DFT results

Formula  Space group  Functional  Computed band gap [eV]  measured
Ag2 Mn1 Se4 Si1  Pc, monoclinic  DFT-HSE06  2.24  -
Cd1 Na2 O4 Si1  I-42m, tetragonal  G0W0 with spin-orbit coupling  4.80  -
Al2Se3  Cc  r2SCAN+rVV10  2.52  band gap = 3.1 eV (α, monoclinic)
Ag1 F5 Mg2  Cmmm, orthorhombic  DFT-HSE06  4.82  -
Cl6 In1 Na3  P-31c, trigonal  r2SCAN+rVV10  4.55  -
Sr4Al6O12S  I-43m  DFT-HSE06  4.45  -
C2 Ga1 Nb4  P63/mmc, hexagonal  DFT-r2SCAN  0.00  -
rhombohedral Th2Fe7  -  DFT-r2SCAN  0.00  -
F1 K2 O3 P1  Pnma, orthorhombic  DFT-HSE06  6.41  -
Be3 Te4 Zn1  I-42m, tetragonal  r2SCAN+rVV10  2.32  -
Cs2 Na1 O4 V1  P21/m, monoclinic  DFT-HSE06  5.58  -
Ca4Sb2Te  I-42d  GW (G0W0 from HSE06)  2.33  -
Tl2HgSnTe4  I-42m  GW (G0W0 from r2SCAN)  0.62  -
Be1 N4 Sn2 Zn1  I-4, tetragonal  DFT-r2SCAN  0.95  -
B2 C1 Re2 Sc2  C2/m, monoclinic  DFT-r2SCAN  0.00  -
Se2 Zn1  P-421m, tetragonal  DFT-HSE06  1.93  -